Simulation summary

With HSE06, we obtain for carbon substituting for oxygen paired with the hydrogen interstitial (C$_{\mathrm{O}}$–H$_{\mathrm{i}}$) in monoclinic gallium oxide (lowest-energy configuration for each charge state) (remark: not checked against measurements) a hydrostatic strain-induced shift in formation energy for charge state q = +1 at ΔV/V = -1.5%, with E$_F$ at the valence band maximum of 145 meV, a hydrostatic strain-induced shift in formation energy for charge state q = +1 at ΔV/V = +1.5%, with E$_F$ at the valence band maximum of -146 meV, a formation enthalpy change of the defect in charge state +1 with +2% equibiaxial strain in the (001) plane, Fermi energy at the valence-band edge of -476 meV, a formation energy change ΔE$_{form}$ at the VBM for defect charge +1 (uniaxial stress ∥ [100], -1% strain) of 120 meV and a formation energy change ΔE$_{form}$ at the VBM for defect charge +1 (uniaxial stress ∥ [100], +1% strain) of -115 meV.
With HSE06 on r²SCAN geometries, we obtain for the perfect screw dislocation on the (0001) basal plane of aluminum nitride (P6$_3$mc) (Burgers vector 1/3⟨11-20⟩, line along ⟨11-20⟩, core structure: glide set, reconstructed with a double period, dipole array with cores 15 Å apart) (remark: not checked against measurements) an E/L (core + elastic) of 1.986 eV/Å.
Calculations on the etch step (*Si)2(*SiF)SiF + F2(g) → (*Si)(*SiF)SiF2 + *SiF (F2 breaking the Si-Si back bond) on (2×1) Si(100) with F on every dimer atom, one each (periodic surface cell, 1.18 nm² in area) with r²SCAN+rVV10 yield a zero-point correction to ΔE$_r$, infinitely separated reactants to product of 0.08 eV.
Calculations on Sc substituting for Re at the I2 intrinsic stacking fault on (0001) in rhenium (P6$_3$/mmc) with r2SCAN (remark: not checked against measurements) yield an E$_{seg}$ at the site nearest the fault plane, negative for binding of -0.741 eV.
With PBEsol, we obtain for the band of the symmetric Mo-O stretch of O bonded to Mo (one mode per cell) at the reacting site after the step Ge-H* + MoO2Cl2 → Ge-MoO2Cl* + HCl on 2×1-reconstructed (100) face of germanium with one hydrogen atom chemisorbed on every dimer atom (computational cell 1.3 nm² in area) (remark: the product may have lower forms) a d$_{avg}$ of the bonds involved in the stretching mode of 1.688 angstrom.
Calculations on an overlayer of NO on Si-terminated TiSi(210) (b < c < a setting) (slab area 0.97 × 10⁻¹⁴ cm² per cell) with RPBE//rev-vdW-DF2 (remark: not checked against measurements) yield an integral adsorption energy per adsorbate at 1.0 nm⁻² (negative if bound) of -2.37 eV, an integral adsorption energy per adsorbate at 2.1 nm⁻² (negative if bound) of -2.39 eV, an integral adsorption energy per adsorbate at 4.1 nm⁻² (negative if bound) of -2.34 eV and an integral adsorption energy per adsorbate at 7.2 nm⁻² (negative if bound) of -1.72 eV.
With optB88-vdW on rev-vdW-DF2 geometries, we obtain for an ordered monolayer of the sulfonic acid C12H26O3S (R-SO3H → RSO3* + ½ H2, R = dodecyl) on adsorbate-free Ru(0001) surface (molecular coverage 3.97 nm⁻², 1 per periodic cell) (remark: this kind of calculation missed its lab check; such changes were mostly too negative; noisy by about 0.05 eV) a work function shift relative to the uncoated surface of -2.83 eV.
With HISS, we obtain for F interstitial in amorphous In-Ga-O (In:Ga = 1:2) (at a site where it rests at charge -1 as a fluoride ion, with F bonded to Ga at 1.87 Å, Fermi level at the conduction band minimum, against ½F2) (remark: a learned potential made the glass; not checked against measurements; one site in one model) an energy required to form the defect in charge state -1 of -3.69 eV.
Calculations on TiCl$_2$(NH$_2$)$_2$ → TiCl(NH$_2$)$_2$ + Cl (gas phase) with r²SCAN-D4//ωB97X-D3(BJ) (remark: not checked against measurements) yield a bond dissociation energy (BDE) at 0 K of 4.49 eV.
Calculations on the reaction H2S(g) → S(surface) + H2(g) on S-covered Ni(111) at a coverage of 6.4 S atoms/nm², starting from the clean surface (periodic surface cell, 0.62 nm² in area) with rev-vdW-DF2//r²SCAN+rVV10 (remark: r2SCAN+rVV10 missed its lab check; its electronic state is in doubt) yield a cumulative average reaction energy up to this coverage, starting from zero of -1.89 eV.
With HISS, we obtain for H at an interstitial site in amorphous In-Ga-Zn oxide (In:Ga:Zn = 1:1:4 at. ratio) (N = 156 atoms, sample 1, E$_F$ − E$_{CBM}$ = 0, with respect to ½H$_2$) (remark: a learned potential made the glass; not checked against measurements) a formation energy of the energetically most favourable site, charge +1 of -0.65 eV, a formation energy at the most stable site in charge state -1 (hydride only at charge -1) of 0.52 eV and a defect formation energy at the lowest-energy site (q = -1, OH beside two trapped electrons) of -0.12 eV.
With RPBE//rev-vdW-DF2, we obtain for the bond-breaking step NH$_3$* → NH$_2$* + H* on chlorine-precovered rhodium (111), 4.0 Cl nm⁻² (slab area 1.01 × 10⁻¹⁴ cm² per cell) a barrier height from the adsorbed reactant to the transition state of 1.60 eV, a reverse activation energy relative to the separately adsorbed products of 1.00 eV, an E$_{TS}$ relative to the gas-phase reactant of 1.09 eV and a TS energy shift, covered minus clean surface, gas-referenced of 0.16 eV.
Calculations on adsorbed SiI$_2$N(CH$_3$)$_2$ on Si-terminated C54-TiSi$_2$(111) with r²SCAN+rVV10//rev-vdW-DF2 (remark: the same calculation in rev-vdW-DF2 missed its lab check) yield a formation energy, gas references CH$_4$, NH$_3$, SiH$_4$, HI and H$_2$ of -1.32 eV.
Calculations on the aqueous conversion of [Al(HO2)(OH)(H2O)4]⁺ (octahedral, singlet, ligand bound by 1 O, protonated at O) to [Al(HO2)(OH)(H2O)3]⁺ (trigonal bipyramidal, singlet, ligand bound by 1 O, protonated at O) (balanced by liquid water; ligand, in any protonation state: peroxide) with r²SCAN-D4/SMD//B3LYP-D4 with no outer waters (remark: not checked against measurements) yield a standard Gibbs energy change at 25 °C of 8.9 kJ mol⁻¹.
Calculations on polar orthorhombic (Pca21) Hf0.75Zr0.25O2 with La on 6.25% of the cation sites and compensating vacancies on 1.56% of the O sites (stress-free, one quasi-random Hf23Zr7La2O63 cell) with LDA yield an average clamped static dielectric constant of 22.7, a static relative permittivity ε$_r$ along the long axis a at constant strain of 20.3, a b-axis static k value at fixed strain of 24.3 and a static dielectric constant parallel to the polarization axis c at constant strain of 23.6.
Calculations on the reaction Hf* + 4 F* + 2 H(Me2amd)(g) → Hf vacancy + HfF2(Me2amd)2(g) + 2 HF(g) (Me2amd = N,N'-dimethylacetamidinate) at a top Hf atom (originally bonded to 5 F and 1 O) on amorphous HfO2 with 6.7 F per nm² (1.19 nm² cell) with rev-vdW-DF2//r²SCAN+rVV10 (remark: r2SCAN+rVV10 missed its lab check on which materials etch; one patch of a glass that a learned potential made; the surface is metastable, as it has a lower form) yield an overall reaction energy, normalised to the number of atoms removed of 4.12 eV.
Calculations on TlCu$_2$Se$_2$ (I4/mmm) (relaxed using the r2SCAN functional) with LAK + Boltzmann transport with a constant mean free path (remark: the same calculation in r2SCAN missed its lab check; so anisotropic that a polycrystal's value can lie far from the mean) yield a low-field Hall coefficient R$_0$ for H ∥ a at T = 295 K of 1.82 ×10⁻¹⁰ m³/C, a low-field ordinary Hall coefficient R$_H$ at 295 K for B ∥ c of 4.10 ×10⁻¹⁰ m³/C and an ordinary ⟨R$_H$⟩ (295 K, B → 0, orientation average) of 2.58 ×10⁻¹⁰ m³/C.
With PBEsol + Boltzmann transport with a constant mean free path, we obtain for Sc$_3$PbC (Pm-3m) (relaxed using the r2SCAN functional) (remark: not checked against measurements) an orbital MR (B ⊥ I, Bλ = 100 T nm, three-axis average) of 0.24 %, an orbital MR (B ⊥ I, Bλ = 1000 T nm, three-axis average) of 11 %, an ordinary (orbital) longitudinal magnetoresistance averaged over three axes at a field–mean-free-path product of 100 T nm of 0.048 % and an ordinary (orbital) longitudinal magnetoresistance averaged over three axes at a field–mean-free-path product of 1000 T nm of 1.1 %.
With transition-state theory on r²SCAN+rVV10, we obtain for trimethoxy(phenyl)silane adsorbed on W(110) (clean surface) (lateral cell area 1.13 nm², under 10 Pa of gas) (remark: crowded by its periodic images) a log10 θ$_{mol}$,eq (fractional, non-reactive) at 250 °C of 0.0.
With HSE06, we obtain for O interstitial near the amorphous Al$_2$O$_3$/amorphous InGaZnO$_4$ interface (5.3 Å into the amorphous InGaZnO4 from interface 2, bonded to 1 Ga + 1 O + 1 Zn at charge +2, bonded to 1 Ga + 2 In at charge -2) (remark: one site in one model; a metastable level; not converged with the cell's size; its depth differs with its charge; this method missed its lab check; includes rebonding) a vertical defect level above the valence band edge of amorphous InGaZnO$_4$, charge state -1 to -2 of 3.53 eV, a Franck-Condon relaxation energy in charge state -2 after the vertical transition from -1 of 2.01 eV and a ΔQ (-1/-2) of 10.4 amu^½ Å.
With HISS, we obtain for sulfur substituting for oxygen (S$_{\mathrm{O}}$) in baddeleyite (zirconia) (O sublattice position coordinated by 3 Zr atoms, mean separation 2.09 Å, total spin magnetization 0 μB (charge state +6), 1 μB (charge state +5), metastable state of the +6 defect) (remark: it has rearranged away from the named sites; one charge is never the lowest (negative U); an unsure charge correction; one vibration describes it poorly; the host also self-traps holes; such barriers missed their lab check, and real ones can be far lower) a classical hole capture barrier at charge +5 from the configuration coordinate diagram of 0.37 eV and a Marcus barrier height for hole trapping at the defect with charge +5 of 0.00 eV.
Calculations on an O atom (bonded to 2 Ga and 1 Zn at 1.85 to 1.96 Å) in amorphous indium gallium zinc oxide with an atomic ratio of In:Ga:Zn = 1:3:2 (pristine, quenched model 3) with r2SCAN (remark: such values missed their lab check; a learned potential made the glass) yield a ¹⁷O QCC (C_Q) of 3.84 MHz and an electric-field-gradient (EFG) asymmetry η of 0.34.
Calculations on CNH on Al/Ni-terminated NiAl(110) in the presence of preadsorbed CN (6.4 × 10¹⁴ cm⁻²) (slab area 0.94 × 10⁻¹⁴ cm² per cell) with rev-vdW-DF2 (remark: the layer rearranges into a higher form than its reference, and a lower one may exist) yield a net QTAIM charge on the adsorbate of -0.08 e, a Δφ on adsorption of -0.26 eV and an ω$_{max}$ of the adsorbate (harmonic) of 3489 1/cm.
Calculations on the reaction [CHO2]* + HfCl4 → Cl* + [CHO2]HfCl3 at a full inhibitor layer of HCOOH (bound by HCOOH + OH* → CHO2* + H2O; 4.1 per nm²), less one molecule per cell, on amorphous SiO2 with 4.1 OH per nm² (1.45 nm² cell, gas at 10 Pa) with transition-state theory on optB88-vdW//r²SCAN+rVV10 (remark: not checked against measurements; an unconfirmed saddle; one patch of a glass that a learned potential made; the slab has a lower form; with estimated vibrations) yield a log10 of the site-normalized net reaction rate in s⁻¹ at 150 °C, with competing channels neglected of 2.3, a log10 of the site-normalized net reaction rate in s⁻¹ at 250 °C, with competing channels neglected of 2.5 and a log10 of the site-normalized net reaction rate in s⁻¹ at 350 °C, with competing channels neglected of 2.2.